1. TaSi5Ge6 (C2): PET-OMAD-S (machine-learned potential) (remark: without LO-TO splitting) ω_max(Γ) 385 1/cm